Task: estimate the r2SCAN+U result for LuCu6Ta7O22 (space group C2).
Answer: formation enthalpy -2.57 eV per atom

Q: What does DFT (r2SCAN) give for DyBO3 (space group C2/c)?
A: The formation enthalpy is -3.40 eV per atom.

Task: estimate the DFT (r2SCAN) result for cubic Zr$_{7}$S$_{8}$ (space group Fm$\bar{3}$m).
Answer: formation enthalpy -1.70 eV per atom

Task: estimate the DFT (r2SCAN) result for monoclinic Ta$_{2}$O$_{3}$F$_{3}$ (space group C2/c).
Answer: formation enthalpy -3.23 eV per atom

Task: estimate the DFT (r2SCAN) result for Cu2SiSe3 (space group Cc).
Answer: formation enthalpy -0.35 eV per atom

Task: estimate the HSE06+D3 result for rhombohedral SnSb$_{2}$Se (space group R3m).
Answer: formation enthalpy -0.20 eV per atom

Q: What does DFT (r2SCAN) give for Ca2YCu3O6 (space group C2/m)?
A: The formation enthalpy is -2.14 eV per atom.

Task: estimate the DFT (r2SCAN) result for orthorhombic Cs$_{3}$KHf$_{2}$O$_{6}$ (space group Pmc2$_{1}$).
Answer: formation enthalpy -2.69 eV per atom

Q: What does r2SCANh give for CdGa18P18S (space group P1)?
A: The formation enthalpy is -0.54 eV per atom.

Q: What does HSE06+D3 give for orthorhombic Y$_{2}$TeSe$_{2}$ (space group Immm)?
A: The formation enthalpy is -1.99 eV per atom.

Q: What does PBE0 give for rhombohedral SrCd$_{3}$O$_{4}$ (space group R$\bar{3}$c)?
A: The formation enthalpy is -1.45 eV per atom.

Task: estimate the DFT (r2SCAN) result for trigonal CaBe$_{2}$P$_{2}$ (space group P$\bar{3}$m1).
Answer: formation enthalpy -0.86 eV per atom

Task: estimate the DFT (r2SCAN) result for WC-type niobium mononitride (space group P$\bar{6}$m2).
Answer: formation enthalpy -1.34 eV per atom
In the lab, NbN (phase not stated) shows a formation enthalpy of -59 kcal/mol (298 K).

Task: estimate the r2SCAN+rVV10 result for orthorhombic Li$_{2}$BiSbSe$_{4}$ (space group Imma).
Answer: formation enthalpy -0.77 eV per atom

Task: estimate the hybrid DFT (HSE06) result for tetragonal BaNbO$_{2}$N (space group P4mm).
Answer: formation enthalpy -2.34 eV per atom

Task: estimate the DFT (r2SCAN) result for ReRuOsB6 (space group Ama2).
Answer: formation enthalpy -0.35 eV per atom